Simulation summary

Fe$_{11}$Si [Cmmm], at 9 gigapascals / TM (remark: doubtful: the result may owe much to the strain of another method's geometry) / density of states within about 0.4 eV of the Fermi level: 0.836 states/eV per atom / spin polarisation near the Fermi level: 10.26 % / largest spin moment on one atom: 2.354 μB
Co$_2$Fe$_8$PdPt [C2/m] / PBEsol / density of states within about 0.4 eV of the Fermi level: 1.014 states/eV per atom / spin polarisation near the Fermi level: -39.61 % / largest spin moment on one atom: 2.648 μB
CoScTa [P4/nbm] / r2SCAN / density of states within about 0.4 eV of the Fermi level: 1.053 states/eV per atom
C14 Laves phase Co$_2$Ta, +3.6% biaxial strain parallel to (10$\bar{1}$0) / MS-PBEl / density of states within about 0.4 eV of the Fermi level: 1.368 states/eV per atom
Hf4CN2 [P1], P1 order with 25% unlike pairs / r2SCAN / density of states within about 0.4 eV of the Fermi level: 0.278 states/eV per atom / energy relative to the C2/m order: -23.20 meV/atom
CrPt2Cd [P4/mmm], +2.4% uniaxial strain along [110] / HSE06 (remark: doubtful: the cells may be in different spin or electronic states, so their differences needn't come from the stated change) / density of states within about 0.4 eV of the Fermi level: 0.413 states/eV per atom / largest spin moment on one atom: 3.433 μB
Cu$_9$GaSc$_2$ [P4/mmm] / BEEF-vdW / density of states within about 0.4 eV of the Fermi level: 0.583 states/eV per atom
OSb$_3$Se$_3$ [P6$_3$/m], in the unit cell of Bi$_3$Se$_3$O / WC (remark: doubtful) / density of states within about 0.4 eV of the Fermi level: 0.276 states/eV per atom
CrN$_6$Nb$_5$ [C2/m] / HSE06 (remark: not the ground state) / density of states within about 0.4 eV of the Fermi level: 0.311 states/eV per atom / spin polarisation near the Fermi level: 3.13 % / largest spin moment on one atom: 2.545 μB
IrLa$_4$O$_7$ [C2/m] / vdW-DF-C09 / density of states within about 0.4 eV of the Fermi level: 0.257 states/eV per atom
Co$_2$Fe$_3$NiPt$_6$ [Amm2] / PBEsol / density of states within about 0.4 eV of the Fermi level: 1.017 states/eV per atom / spin polarisation near the Fermi level: -41.18 % / largest spin moment on one atom: 2.950 μB
B$_4$UW [Cmmm], +1% biaxial strain parallel to (001) / AM05+SOC / density of states within about 0.4 eV of the Fermi level: 0.811 states/eV per atom / largest orbital moment on one atom, in size: 0.429 μB